{"formula": "ZrSiTe4", "sg": "#36", "xc": "r2SCAN+rVV10", "ratio of bulk modulus to shear modulus": 1.41, "longitudinal wave velocity [km s⁻¹]": 3.11, "v_t [km s⁻¹]": 1.88, "v_m [km s⁻¹]": 2.08, "θ_D [K]": 201, "minimal lattice thermal conductivity (k_min) [W/m-K]": 0.40}